DFT results

Formula & Symmetry & System & Method & Remark & Result \\
\hline
CaI2 & R-3m, no. 166 & freestanding sheet, number of layers: 2 & HLE17 & - & valence band maximum below the vacuum level 8.21 eV \\
Cs2Ge3Te5 & C2/m & (010) surface, 8.7 Å film & r²SCAN+rVV10 & - & surface energy 0.29 J/m² \\
Pt3S4Te2 & C2/m, no. 12 & neutral Te vacancy (VTe), supercell of 27 atoms & r²SCAN+D3(BJ) & - & mean outward relaxation of the nearest neighbours around the defect 0.038 Å; largest displacement of a host atom 0.172 Å \\
Ti2TaC2N & P-3m1, no. 164 & (10-10)-oriented surface, slab thickness = 8.0 Å & N12 & doubtful: it includes the strain energy of another functional's geometry & surface energy 3.59 J/m² \\